First-principles data

According to DFT-HSE06, ZrMoO5 (space group C2/c) (remark: doubtful: it relaxed to a cell whose proportions differ from the given one's by over 8%) has a volume of 17 Å³/atom.

At the SCAN+rVV10 level, the tungsten tin sulfide WSnS4 (space group C2/m) (remark: doubtful: it includes the strain energy of another functional's geometry) shows a formation energy of -0.3 eV/atom.

According to DFT-HSE06, the (0 1 0) surface plane of Ni-Bi compound NiBi3 (space group Pnma) (thickness t = 8.2 Å) has a calculated bandgap energy of 0.0 eV. Measurements on bulk NiBi3 (orthorhombic, Pnma) find a band gap of 0 eV (a metal, no gap).

According to r2SCAN+D3(BJ), Sn substituting for Bi (SnBi) in calcium scandium bismuth oxide Ca2ScBiO6 (space group P21/c) (1 out of 4) has a total spin moment per cell of 1 Bohr magnetons and a maximum spin magnetic moment on a single atom of 0.166 Bohr magnetons.

According to DFT-PBEsol, the yttrium oxide Y4O (space group Pm-3m) has a density of electronic states g(E) within roughly 0.4 eV on either side of the Fermi level of 1.117 states/eV per atom.

At the DFT-r2SCAN level, the (0 1 0) surface plane of AlGaS2Se (space group Cm) (thickness t = 5.6 Å) (remark: doubtful: the cells may differ in a second way, such as a distortion that only some of them made, so their differences needn't come from the stated change) shows a calculated minimum vertical band gap of 2.622 eV.

At the DFT-PBEsol level, the lutetium copper cobalt phosphide LuCuCoP2 (space group F222) shows a density of electronic states g(E) within roughly 0.4 eV on either side of the Fermi level of 0.343 states/eV per atom.

At the DFT-r2SCAN level, In substituting for Zn (InZn) (site 2 of 3) in Y-Zn-Sn compound Y6Zn5Sn (space group C2/m) (1 out of 10) shows a density of electronic states g(E) within roughly 0.4 eV on either side of the Fermi level of 0.633 states/eV per atom.

At the HSE03+SOC level, ordered Ta0.5Nb2.5B4 (space group C2) shows a density of electronic states g(E) within roughly 0.4 eV on either side of the Fermi level of 0.260 states/eV per atom.

At the DFT-r2SCAN level, the Ru-Co-Ni-Al compound RuCo2Ni2Al5 (space group Cm) shows a net magnetization of 0.2 μ_B/atom.

According to SevenNet-0 (machine-learned potential), the Au-Cu compound Au5Cu4 (space group I4/mmm) has an elastic stiffness constant C44 of 32.68 GPa, a Poisson's ratio (Voigt–Reuss–Hill average) of 0.433, a polycrystalline longitudinal elastic wave velocity v_l of 3.357 km s⁻¹, an isotropic aggregate V_S of 1.150 km s⁻¹ and a Debye temperature from elastic wave velocities of 156.4 K.

According to DFT-HSE06, the (11-20) surface plane of BeSe2TeZn2 (space group P3m1) (thickness t = 8.0 Å) has a calculated minimum vertical band gap of 2.994 eV.

According to r2SCAN+SOC, a neutral Ca-on-Pd antisite (CaPd) (site 2 of 3) in calcium palladium indium antimonide Ca2Pd4InSb3 (space group P-4m2) (30-atom cell, μ_i = μ_i(pure element)) (remark: doubtful: it includes the strain energy of another functional's geometry) has a defect formation enthalpy ΔH_f of 0.3 eV.

According to HISS, the (110) surface of Rb2NaRhF6 (space group Fm-3m) (12.0 Å film) has a calculated minimum vertical band gap of 5.299 eV.

According to DFT-PBEsol, the cesium potassium cadmium phosphide Cs2K2CdP2 (space group R-3m) (remark: doubtful) has a one-third of the trace of the high-frequency dielectric tensor of 5.200 and a mean long-wavelength refractive index of 2.280.

According to HSEsol, the (1 0 0) surface plane of Ba2BiCa2SSb (space group I4mm) (thickness t = 5.2 Å) has a CBM depth below vacuum of 1.7 eV.

According to DFT-PBEsol, the (11-20) surface of RbLiSnCl6 (space group P312) (6.5 Å film) has a surface energy σ of 0.1 J/m^2.

According to DFT-PBEsol, a neutral Pd-on-Mg antisite (PdMg) in Mg-Pd-Ga compound Mg2PdGa8 (space group P4/mmm) (33-atom cell, μ_i = μ_i(pure element)) has a defect formation enthalpy ΔH_f of -0.3 eV.

At the N12 level, a neutral Fr vacancy defect (VFr) (6-fold site) in francium lutetium fluoride Fr3LuF6 (space group I4/m) (30-atom supercell) shows a calculated maximum gap around the Fermi energy of 6.137 eV and a calculated E_gap (HOMO-LUMO) of 0.000 eV.

At the r2SCAN+D4 level, a neutral Ga interstitial in In3Ga2AlAs6 (space group Pm) (24-atom cell, from the pure elements) (remark: doubtful) shows a defect formation enthalpy ΔH_f of 2.7 eV.

At the DFT (LDA) level, Ge3SSe2 (space group Amm2) (remark: doubtful: it includes the strain energy of another functional's geometry) shows an E_mix (ref. GeS and GeSe, both Amm2) of 1.773 meV per atom.

According to r2SCAN+rVV10, the iron tin lead oxide FeSnPb2O6 (space group R3) has a formation energy of -1.5 eV/atom.

At the DFT-PBEsol level, Y2OS2 (space group P21/c) shows a calculated minimum vertical band gap of 2.467 eV.

According to DFT-PBEsol, the (1 0 0) surface plane of sodium calcium bismuth hydride NaCa3Bi2H (space group Immm) (thickness t = 9.2 Å) has a surface energy σ of 0.8 J/m^2.